Simulation summary

## amorphous In-Zn oxide (In:Zn = 1:1), Zn atom (bonded to 4 O; 3.52 Å from the defect) at an O vacancy with one H 2.2 Å away (charge -1; as H on metal; the missing O was bonded to 2 In and 1 Zn; the metals nearest to the vacant site are Zn at 1.7 Å, In at 1.7 Å, In at 1.9 Å, Zn at 3.1 Å and Zn at 3.5 Å)
DFT-r2SCAN results
remark: not checked against measurements; a learned potential made the glass; it may ionize in a larger cell; metals trap two of the electrons, and in HSE06 such forms are almost never as stable as charge +1; without the cell's charged background, about 0.2 eV higher per unit of positive charge; with the core hole its sign may differ
Zn 1s binding energy shift in the initial-state approximation, relative to the Zn mean in the pristine film: -0.15 eV
initial-state ΔBE(Zn 1s) vs. the same atom without the defect: -0.01 eV

## otherwise clean AlAs(110) surface, reaction H* + H* → H2(g) (recombinative desorption) at two top atoms that face each other across a trough (Al-H and As-H), 1.36 nm² supercell
HSE06-D3(BJ)//r²SCAN+rVV10 results
remark: its k-points omit Γ, so the gap may be too wide
calculated initial band gap Eg of the thin slab with its surface states: 2.13 eV
vacuum-aligned highest occupied eigenvalue of the initial slab: -5.89 eV
E_LUMO − E_vac of the slab before reaction: -3.75 eV
calculated HOMO–LUMO gap of the thin slab at the TS (including surface states): 2.09 eV
calculated thin-slab band gap with surface states for the product surface after any gaseous product has desorbed: 2.20 eV
E_HOMO (slab, vs. vacuum, after reaction, any gas product removed): -6.00 eV

## bare GaAs(110), N atom (bonded to 2 C and Ti; one of 2 alike) of intact adsorbed Ti(NMe2)4, coverage 0.74 per nm²
PBEsol ΔSCF on r²SCAN+rVV10 geometries results
remark: its lab check passed, but had no case like this
N 1s core ionization energy (relative to the vacuum level of the surface with no adsorbate, calibrated using one experimental peak): 403.42 eV

## Ni(iPr-amd)2 adsorbed on Al-terminated Ni2Al3(10-11), iPr-amd: N,N'-diisopropylacetamidinate
rev-vdW-DF2 results
remark: this method missed its lab check; some starts fell apart, so it may be short-lived
ΔE_ads (negative for stable adsorption): -5.19 eV
formation energy referenced to solid Ni and gas-phase CH₄, NH₃ and H₂: 9.80 eV

## amorphous In-Ga-Zn oxide (In:Ga:Zn = 5:1:3), O atom (bonded to 1 Ga and 3 Zn at 1.82 to 2.06 Å), defect-free, quenched sample 6
r²SCAN with semicore states results
remark: such values missed their lab check; a learned potential made the glass; the sign means little, as η is near 1
¹⁷O quadrupole coupling constant (C_Q): 1.62 MHz

## polar orthorhombic HfO₂ [Pca2₁], point defect Er_Hf
DD-RSH-CAM results
remark: this method missed its lab check; 4f levels left out
(−1/+1) thermodynamic transition level above the valence band edge: 1.45 eV
(−1/+1) thermodynamic transition level below the conduction band edge: 5.67 eV

## amorphous In-Ga-Zn oxide (In:Ga:Zn = 1:1:4), Zn atom (bonded to 4 O at 1.93 to 2.08 Å), defect-free, quenched sample 5
LAK on r²SCAN geometries results
remark: such values missed their lab check; a learned potential made the glass
QCC C_Q for Zn-67: -17.2 MHz

## AlN, point defect W_Al, net magnetization 1 μB (q = +2), 2 μB (q = +1)
DFT-r2SCAN results
remark: from an extrapolated curve; such barriers missed their lab check, and real ones can be far lower
hole capture barrier Eb (classical, CCD, initial charge state q = +1): 0.38 eV

## wurtzite GaN [P63mc], Ca on Ga's site next to Fe on Ga's site, charge 0, spin 2, about Cs symmetry, nucleus: Ga with 4 N at 1.94 to 1.98 Å, 3.17 Å from the atom with the most spin
r²SCAN on HSE06 geometries results
remark: the isotropic part lacks core polarization; in a test radical the isotropic part was over 25% off the all-electron value
⁶⁹Ga isotropic hyperfine coupling: 10.5 MHz
Ga-69 dipolar hyperfine constant A_dip (A∥ = A_iso + 2A_dip): 1.20 MHz

## BAs [F-43m], O interstitial at the As-core 30° Shockley partial dislocation, Burgers vector 1/6⟨112⟩, line along ⟨110⟩, glide plane (111), core structure: glide set, with its core atoms paired along the line, one defect per 13.5 Å of line
DFT-r2SCAN results
O nearest-neighbour distance at the dislocation core (q = 0): 1.40 Å
q_Löwdin(O) at the dislocation core, defect charge q = 0: -0.58 e
distance of the lowest-energy site from the dislocation core centre, charge state 0: 2.0 Å
percentage excess in Voronoi volume, in the pristine core, at its preferred site in charge state 0: 5.7 %

## LiF(100), ligand transfer F* + Htfac → tfac* + HF (tfac = trifluoroacetylacetonate), which hands tfac to a top Li atom (originally bonded to 5 F), 1.18 nm² cell
r²SCAN+rVV10 results
remark: the saddle may be that of another motion
O-Li separation at the saddle point (bond formed in the reaction): 2.00 Å
H-F separation at the saddle point (bond formed in the reaction): 0.95 Å
H-O separation at the saddle point (bond broken in the reaction): 2.30 Å
lower limit of the imaginary vibrational frequency at the transition state: 497 cm^-1

## monoclinic Ga₂O₃, F_O-Li_Ga, charge +2, spin 3/2, on the Ga site with 4 O at a mean 1.84 Å and the O site with 4 Ga at a mean 2.01 Å, about Cs symmetry, nucleus: F with 1 Li at 1.79 Å and 1 Ga at 2.10 Å, part of the defect, 3.24 Å from the atom with the most spin
PBEsol on HSE06 geometries results
remark: the ground state is unsure
N↑ − N↓ in the atom's Voronoi cell: 0.000 electrons

## amorphous gallium zinc oxide with an atomic Ga:Zn ratio of 1:2, O atom (bonded to 4 Zn; 2.70 Å from the defect) at an O vacancy holding one H (charge +1; as H on metal; the missing O was bonded to 1 Ga and 3 Zn; nearest metals Zn at 1.7 Å, Zn at 2.3 Å, Zn at 2.5 Å, Zn at 2.6 Å and Ga at 3.3 Å)
DFT-r2SCAN results
remark: such values missed their lab check; a learned potential made the glass; includes a lasting rearrangement of the glass
¹⁷O quadrupole coupling constant (C_Q): 3.71 MHz
quadrupolar asymmetry: 0.12

## the second transition state in the aqueous cleavage of the Hf-N bond of HfF3-NH2 (a cluster model of the oxidised surface of a nitride of Hf) by H3PO4, 3 further explicit waters, etchant at 1 mol/L, a path on which the metal first binds the new group; at this point: Hf-N breaks
B3LYP-D4/C-PCM results
distance between the central Hf and the leaving N: 3.018 Å
abs(ν_imag): 163 cm^-1

## Cu [Fm-3m], free-standing 1.24 nm thick (111) film, 6 atomic layers, with 9 Cl atoms/nm² adsorbed in an ordered layer on the top face
RPBE on rescaled r²SCAN geometries results
largest local magnetic moment on any atom: 0.00 Bohr magnetons

## antimony replacing one titanium atom 4.2 Å below the silicon-terminated (021) face of C49-TiSi₂, axes a < c < b
RPBE on rescaled rev-vdW-DF2 geometries results
remark: the same calculation in rev-vdW-DF2 missed its lab check on pure metals; the real surface would probably be partly covered by its own adatoms
substitution energy of Sb for Ti (Sb referenced to gas-phase SbH₃ minus 3/2 H₂, Ti to solid Ti): 4.65 eV

## aqueous speciation reaction [Pt(OH)₄(H₂O)₂] + C₆H₅N₃ = [Pt(C₆H₅N₃)(OH)₄(H₂O)] + H₂O, ligand, in any protonation state: benzotriazole
r²SCAN-D4/SMD//B3LYP-D4 with 12 explicit outer waters results
remark: not checked against measurements, and ωB97M-V/SMD's mean absolute error on binding constants is 2.5 log units
log Keq at 25 °C: 7.3

## clean Si₀.₅Ge₀.₅(100)-p(2×2) surface with buckled dimers, one impact of a neutral 35 eV Ar atom, incident along the normal, aimed at a point 0.1 Å from the highest atom, which is Ge, on a line that passes 0.09 Å from Ge at the top and 1.84 Å from Ge 1.7 Å below the top, slab at 0 K, at the moment of the greatest force on the projectile
r²SCAN molecular dynamics results
remark: one trajectory, not a mean
instantaneous force on the projectile: 84.8 eV/Å
instantaneous distance of the projectile from the nearest germanium atom: 1.39 Å
Ek(projectile): 3.76 eV

## slab of Si(110) whose top-layer atoms are each capped with one F, etch step (*Si)SiF3 + H2O(g) → *SiH + SiF3(OH)(g) (H2O breaking the last Si-Si back bond; once the site has reacted with 2 F2), 1.25 nm² surface cell
RPBE//r²SCAN+rVV10 results
remark: r2SCAN+rVV10 missed its lab check on barriers; may include the relief of strain in an etched pit
E(TS) − E(adsorbed products): 4.32 eV

## Rh [Fm-3m], complex of two manganese atoms replacing two rhodium atoms, spin-up/spin-down pair at r = 2.71 Å, sites 2.69 Å apart in the undistorted lattice, 4 matrix atoms neighbouring both, periodic cell of 108 sites
RPBE on rescaled r²SCAN geometries results
remark: the same calculation in r2SCAN missed its lab check on indium's pairs in Cu and Ag
pair binding energy (positive when binding is favorable): -0.015 eV

## hydroxylated α-Al₂O₃(0001), with 15.3 bridging OH per nm², reaction O-H* + Al2Me6 → O-Al2Me5* + CH4 (first ligand exchange), 1.37 nm² supercell
RPBE//r²SCAN+rVV10 results
remark: not checked against measurements
overall reaction energy ΔE (isolated reactants → isolated products): -1.16 eV
reaction energy at the best site found, after byproduct desorption and relative to the separated reactants: -0.57 eV
energy of reaction with all products still adsorbed, relative to the isolated reactants: -1.04 eV
energy change on desorption of the product molecule (adsorbed → gas): -0.12 eV

## hydroxylated monoclinic ZrO2(-111), with 4.5 bridging OH per nm², surface O atom (bonded to H and Zr; accepting an H bond from S; 0.4 Å above the adsorbate-free surface's top heavy atom) beside intact adsorbed BuSH, coverage 0.75 per nm²
PBEsol ΔSCF on r²SCAN+rVV10 geometries results
remark: its lab check passed, but had no case like this; at best metastable, as a reacted form is lower; a bond of the surface opens
O 1s core ionization energy (relative to the vacuum level of the surface with no adsorbate, calibrated using one experimental peak): 535.70 eV
O 1s binding energy shift relative to the substrate peak: 0.87 eV

## α-cristobalite SiO2(101) with 4.9 single silanols per nm², band of the antisymmetric Al-O stretch of OH bonded to Al (one mode per cell) at the reacting site before the step Al-O-H* + HfCl4 → Al-O-HfCl3* + HCl (earlier: AlMe3 monomer binds at O-H and loses Me as CH4, then H2O replaces the grafted group's Me with OH, releasing CH4 (twice)), 1.6 nm² cell
r²SCAN+rVV10 results
remark: such values missed their lab check in r2SCAN+rVV10
harmonic wavenumber: 868 cm^-1
harmonic frequency of the deuterated isotopologue (D replacing H): 848 cm^-1

## Ga:CdS in the wurtzite (P6₃mc) structure at [Ga] = 2.8×10²⁰ cm⁻³, i.e. 1.39% of the Cd sites, periodic dopant array, charge state q = 0, cell fixed to the undoped r2SCAN+rVV10 lattice, no SOC
DFT-r2SCAN results
remark: the same calculation in HSE06 missed its lab check
absorption-edge blueshift of the pristine host in the rigid-band approximation (RBA) at equivalent electron doping: 0.768 eV
electron effective mass from the plasma frequency (undoped host, rigid bands, same n): 0.305 m0
ħω_p (unscreened, undoped host in the RBA, equal electron density): 1.12 eV

## one Ga atom on free-standing monolayer 1H-MoS₂ with O substituting both S atoms of one column
rev-vdW-DF2 on r²SCAN+rVV10 geometries results
remark: not checked against measurements
through-sheet diffusion barrier from where the atom lands: 5.03 eV

## non-crystalline In–Ga–Zn oxide with [In]:[Ga]:[Zn] = 3:2:1, O atom (neighbours Zn at 1.95 Å (which has 5 O), In at 2.02 Å (5 O), In at 2.34 Å (6 O); 1.89 Å from the defect) at an O vacancy (charge +2; the missing O was bonded to 3 In and 1 Ga; nearest metals In at 2.1 Å, In at 2.5 Å, In at 2.5 Å, Ga at 2.8 Å and Ga at 3.7 Å), 1 eV line broadening, absolute energy scale set by the measured peak of ZnO
LAK with a full core hole on r²SCAN geometries results
remark: not checked against measurements; a learned potential made the glass
absolute height of the 1st of 3 peaks in the oxygen K-edge absorption spectrum: 0.89 Mb
oxygen K-edge photoabsorption cross section at peak 2 of 3: 0.51 Mb
O K-edge absorption cross section at the 3rd of 3 peaks: 0.56 Mb

## rhombohedral LaAlO₃ [R-3c], F_O-Mg_Al, most stable geometry for each charge state
HSEsol results
remark: not checked against measurements
(0/+1) thermodynamic transition level above the valence band edge: 0.18 eV

## amorphous indium zinc oxide with an atomic In:Zn ratio of 1:2, O atom (neighbours Zn at 1.97 Å (which has 4 O), Zn at 1.98 Å (4 O), Zn at 2.02 Å (4 O), In at 2.16 Å (6 O)), pristine structure from quench run 3, 1 eV line broadening, absolute energy scale set by the measured peak of ZnO
r²SCAN with half a core hole results
remark: such values missed their lab check; a learned potential made the glass
leading-edge position of the O K-edge XAS at σ_abs = 0.25 Mb: 531.76 eV
normalized first moment of the O K-edge XAS spectrum over 528–548 eV: 538.77 eV
position of the 1st of 3 absorption peaks at the O K edge: 534.5 eV
energy of the 2nd of 3 peaks in the O K-edge XANES: 538.1 eV
O K-edge absorption peak energy (3rd of 3 peaks): 544.1 eV

## isolated Ta adatom on graphene under 3% biaxial tensile strain
transition-state theory on r²SCAN+rVV10 results
remark: this method missed its lab check on barriers
per-path rate constant for hopping in the lowest-barrier direction at 25 °C: 8.8 s⁻¹
per-path rate constant for hopping in the lowest-barrier direction at 100 °C: 1900 s⁻¹
per-path rate constant for hopping in the lowest-barrier direction at 250 °C: 850000 s⁻¹
per-path rate constant for hopping in the lowest-barrier direction at 400 °C: 2.5e+07 s⁻¹

## non-crystalline In–Ga–Zn oxide with [In]:[Ga]:[Zn] = 4:1:1, O atom (bonded to 3 In; 3.45 Å from the defect) at interstitial H (charge -1; as a hydroxyl; nearest metals In at 2.6 Å, In at 2.7 Å, In at 2.8 Å, Zn at 3.2 Å and In at 3.2 Å)
DFT-r2SCAN results
remark: such values missed their lab check; a learned potential made the glass; it may ionize in a larger cell; metals trap two of the electrons, and in HSE06 such forms are almost never as stable as charge +1
¹⁷O quadrupole coupling constant (C_Q): 4.95 MHz
quadrupolar asymmetry: 0.23

## amorphous gallium zinc oxide with an atomic Ga:Zn ratio of 1:1, H atom (neighbours Ga at 1.60 Å (which has 3 O), Zn at 1.75 Å (3 O); nearest O at 2.67 and 2.68 Å) at interstitial H (charge -1; as H on metal; nearest metals Ga at 1.6 Å, Zn at 1.7 Å, Zn at 2.7 Å, Ga at 2.7 Å and Ga at 3.2 Å)
LAK on r²SCAN geometries results
remark: such values missed their lab check, which had only other elements; a learned potential made the glass; usually not the lowest form at this charge; includes a lasting rearrangement of the glass
quadrupolar coupling C_Q(²H): 0.096 MHz
quadrupolar asymmetry: 0.12

## Ti substituting for Si at the coincidence interface of tetragonal WSi2(110) with Ti-terminated TiN(111), substituting on the most compressed Si site, one solute atom per 0.71 nm², matched at 4:9 surface cells, rotated by 0.2°, TiN strained by 1.2% and 0.4%
DFT-r2SCAN results
remark: not checked against measurements; an idealized interface, with no sites tried inside the TiN
E_seg relative to a substitutional site in bulk WSi₂ (negative if bound): 0.16 eV